{"compound": "fcc Rh(111)–C11b MoSi2(110) contact", "system": "layers bottom-up, 3:1 surface cells, max. strain 1.6%, close-packed directions parallel", "method": "r²SCAN", "remark": "an idealized interface", "net Bader charge per unit area of the lower Rh [e/nm²]": -5.3, "areal net Bader charge of the upper MoSi2 [e/nm²]": 5.3}
{"compound": "the fcc Rh(111) / 1 atomic plane of bcc Mo(110) / fcc Rh(111) junction", "system": "listed from the bottom up, matched at 6:5:6 surface cells, strained by up to 3%, each crystal's close-packed rows turned from the last one's by 19° then 19°, the two leads twinned", "method": "r²SCAN", "remark": "an idealized interface; a layer is distorted or partly rebuilt", "net Bader charge per unit area of the lower Rh [e/nm²]": -4.3, "net Bader charge per unit area of the Mo [e/nm²]": 8.6, "top Rh net Bader charge per unit interface area [e/nm²]": -4.3}
{"compound": "the fcc Rh(111) / 6 atomic planes of Ta-terminated anti-CdI2-type Ta2N(0001) / fcc Rh(111) junction", "system": "listed from the bottom up, matched at 4:3:4 surface cells, strained by up to 0.6%, each crystal's close-packed rows turned from the last one's by 30° then 30°, the two leads aligned", "method": "r²SCAN", "remark": "an idealized interface", "net Bader charge per unit area of the lower Rh [e/nm²]": -6.6, "total Bader net charge of the Ta2N divided by cross-sectional area [e/nm²]": 13.3, "top Rh net Bader charge per unit interface area [e/nm²]": -6.7}
{"compound": "fcc Rh(111) / 4 atomic planes of fcc Al(111) / fcc Rh(111) junction", "system": "bottom to top, strain up to 3.2%, close-packed rows parallel, leads aligned", "method": "r²SCAN", "remark": "an idealized interface", "net Bader charge per unit area of the lower Rh [e/nm²]": -18.5, "net Bader charge per unit area of the Al [e/nm²]": 37.0, "top Rh net Bader charge per unit interface area [e/nm²]": -18.5}
{"compound": "heterophase boundary joining fcc Rh(111) to C40-structured TaSi2(0001)", "system": "layers bottom-up, 3:1 surface cells, max. strain 1.3%, close-packed directions parallel", "method": "r²SCAN", "remark": "an idealized interface", "net Bader charge per unit area of the lower Rh [e/nm²]": -6.7, "areal net Bader charge of the upper TaSi2 [e/nm²]": 6.7}
{"compound": "metal/barrier/metal stack of fcc Rh(111), 4 atomic planes of NaCl-structure TiC(001), and fcc Rh(111)", "system": "bottom-to-top order, 15:10:15 commensurate interface supercell (surface cells per layer), max. strain 1.4%, layer-to-layer twist of close-packed rows 4°, then 4°, top electrode twinned with respect to the bottom one", "method": "r²SCAN", "remark": "an idealized interface", "net Bader charge per unit area of the lower Rh [e/nm²]": -1.2, "total Bader net charge of the TiC divided by cross-sectional area [e/nm²]": 2.5, "top Rh net Bader charge per unit interface area [e/nm²]": -1.2}
{"compound": "fcc Rh(111)/TaN(111)/fcc Rh(111) junction with 15 atomic layers of Ta-terminated rock-salt TaN", "system": "bottom-to-top order, 4:3:4 commensurate interface supercell (surface cells per layer), max. strain 0.1%, layer-to-layer twist of close-packed rows 30°, then 30°, top electrode twinned with respect to the bottom one", "method": "r²SCAN", "remark": "an idealized interface; a lower structure may exist", "net Bader charge per unit area of the lower Rh [e/nm²]": -6.9, "total Bader net charge of the TaN divided by cross-sectional area [e/nm²]": 13.8, "top Rh net Bader charge per unit interface area [e/nm²]": -6.9}
{"compound": "fcc Rh(111)/TiN(111)/fcc Rh(111) junction with 3 atomic layers of N-terminated rock-salt TiN", "system": "written from the bottom layer up, lattice-matched with 9:7:9 surface cells, strains up to 1.2%, close-packed rows misoriented by 19° at the lower interface and 19° at the upper, upper lead in the same crystal orientation as the lower", "method": "r²SCAN", "remark": "an idealized interface", "net Bader charge per unit area of the lower Rh [e/nm²]": 4.1, "total Bader net charge of the TiN divided by cross-sectional area [e/nm²]": -8.1, "top Rh net Bader charge per unit interface area [e/nm²]": 4.0}